DFT results

the Ag1 O2 Yb1(01$\bar{1}$5) surface [R$\bar{3}$m, No. 166] (terminated by half a layer of Ag over O) was studied in DFT-r2SCAN, where its out-of-plane displacement of outer silver atoms (positive away from the slab centre) equals -0.87 angstrom.